DFT results

WC gives the lanthanum ruthenium telluride La3RuTe2 (space group I4/mmm) a density of states within about 0.4 eV of the Fermi energy of 0.496 states/eV per atom.

r2SCAN+rVV10 predicts that Zr4CoPd (space group P4/mcc) has a density of states within about 0.4 eV of the Fermi energy of 1.045 states/eV per atom.

DFT (r2SCAN) predicts that the Ca-Pt-Pd compound Ca2PtPd (space group Fm-3m) has a density of states within about 0.4 eV of the Fermi energy of 0.245 states/eV per atom.

DFT-PBEsol predicts that Cr substituting for Pt in ZrPtSe2Te2 (space group P-3m1) (1 in 4) has a density of states within about 0.4 eV of the Fermi energy of 0.341 states/eV per atom, a degree of spin polarisation around EF of 8.46 %, a total magnetization of the cell of 2.687 μB and a maximum site-projected spin moment of 3.331 μB.

hybrid DFT (HSE06) predicts that the scandium aluminum nitride Sc6Al2N (space group Fm-3m) has a density of states within about 0.4 eV of the Fermi energy of 0.710 states/eV per atom.

DFT (r2SCAN) predicts that the Sr-La-Au compound SrLa5Au6 (space group Cmmm) has a density of states within about 0.4 eV of the Fermi energy of 0.777 states/eV per atom.

r2SCAN+SOC gives Cd(Ag) in Ba-Mg-Ag-Zn compound BaMg2AgZn (space group I4mm) (1/9 substitution) a density of states within about 0.4 eV of the Fermi energy of 0.638 states/eV per atom.

DFT-PBEsol predicts that Ti5TaAl2C4 (space group P-3m1) has a density of states within about 0.4 eV of the Fermi energy of 0.344 states/eV per atom.

DFT (r2SCAN) predicts that Pd(Al) (site 2 of 2) in D022 Al3Ti (1/27 substitution) has a density of states within about 0.4 eV of the Fermi energy of 0.505 states/eV per atom.

hybrid DFT (HSE06) gives Al substituting for Si (10-fold site) in Ta5Si3 (space group Fmmm) (1 in 12) a density of states within about 0.4 eV of the Fermi energy of 0.265 states/eV per atom.

r2SCAN+SOC predicts that LaIrRhSnP (space group P4/nmm) has a density of states within about 0.4 eV of the Fermi energy of 0.428 states/eV per atom.

hybrid DFT (HSE06) gives the scandium germanide ScGe2 (space group C2/c) a density of states within about 0.4 eV of the Fermi energy of 0.322 states/eV per atom.

optB88-vdW gives a neutral Al vacancy (site 5 of 6) in Ir3RhAl6 (space group P3m1) (30-atom cell) a density of states within about 0.4 eV of the Fermi energy of 0.483 states/eV per atom.

hybrid DFT (HSE06) gives the La-Al compound LaAl4 (space group I4/mmm) a density of states within about 0.4 eV of the Fermi energy of 0.409 states/eV per atom.

DFT-PBEsol gives the Zr-W-Zn compound Zr4WZn3 (space group P4/mmm) a density of states within about 0.4 eV of the Fermi energy of 0.700 states/eV per atom.

DFT (r2SCAN) gives W(Sb) (site 1 of 2) in Bi2Y6Sb3Te (space group P-1) (1/9 substitution) a density of states within about 0.4 eV of the Fermi energy of 0.258 states/eV per atom.